Computed values

DFT-r2SCAN predicts that ordered As-for-Si substitution (1 per 8 Si sites) in Si in Fd-3m, cubic (charge-neutral Si₇As cell with P-43m symmetry, under [111] uniaxial tensile stress, remaining stresses zero) has a lateral strain ε_lat normal to the plane containing the load axis and [1-10] at 1% longitudinal tensile strain of -0.3 %, a lateral strain ε_lat normal to the plane containing the load axis and [1-10] at 2.5% longitudinal tensile strain of -0.7 %, a lateral strain ε_lat normal to the plane containing the load axis and [1-10] at 5% longitudinal tensile strain of -1.3 %, a lateral strain ε_lat normal to the plane containing the load axis and [1-10] at 7.5% longitudinal tensile strain of -1.7 %, a lateral strain ε_lat normal to the plane containing the load axis and [1-10] at 10% longitudinal tensile strain of -1.9 % and a lateral strain ε_lat normal to the plane containing the load axis and [1-10] at 12.5% longitudinal tensile strain of -2.2 %. DFT-r2SCAN gives cubic W in Im-3m, cubic (under [111] uniaxial compressive stress) a transverse strain perpendicular to the loading direction and to [1-10] at 12% compressive strain of 3.5 %, a transverse strain perpendicular to the loading direction and to [1-10] at 14% compressive strain of 4.1 % and a transverse strain perpendicular to the loading direction and to [1-10] at 16% compressive strain of 4.8 %. DFT-r2SCAN gives cubic Al in Fm-3m, cubic (tensile axis [100], superimposed isotropic tension held at 2 GPa, remaining stresses relaxed, with the hydrostatically expanded crystal as the stress and strain reference) a lateral strain ε_lat normal to the plane containing the load axis and [010] at 1% longitudinal tensile strain of -0.3 %, a lateral strain ε_lat normal to the plane containing the load axis and [010] at 2.5% longitudinal tensile strain of -0.7 %, a lateral strain ε_lat normal to the plane containing the load axis and [010] at 5% longitudinal tensile strain of -1.4 %, a lateral strain ε_lat normal to the plane containing the load axis and [010] at 7.5% longitudinal tensile strain of -1.9 %, a lateral strain ε_lat normal to the plane containing the load axis and [010] at 10% longitudinal tensile strain of -2.3 % and a lateral strain ε_lat normal to the plane containing the load axis and [010] at 12.5% longitudinal tensile strain of -2.7 %. DFT-r2SCAN gives GaN in P63mc (wurtzite structure, in tension along [10-10], other stresses relaxed) a transverse strain along [-12-10] at 1% tensile strain of -0.3 %, a transverse strain along [-12-10] at 2.5% tensile strain of -0.7 %, a transverse strain along [-12-10] at 5% tensile strain of -1.3 %, a transverse strain along [-12-10] at 7.5% tensile strain of -1.8 %, a transverse strain along [-12-10] at 10% tensile strain of -2.2 % and a transverse strain along [-12-10] at 12.5% tensile strain of -2.5 %.